First-principles data

- tetragonal TiAl3 [I4/mmm], Si on the Al site (Si_Al), most stable of the symmetry-inequivalent sites, chemical-potential limits from the pure elements or the onset of spontaneous vacancies, other compounds neglected: optB86b-vdW on r2SCAN geometries (remark: not checked against measurements) heat of solution of bulk silicon at the Ti-rich limit -0.77 eV, heat of solution of bulk silicon at the Al-rich limit -0.23 eV